## scandium monotelluride (ScTe) (space group F-43m, #216)
DFT-PBE results
remark: doubtful: it includes the strain energy of another functional's geometry
energy of formation: -0.8 eV/atom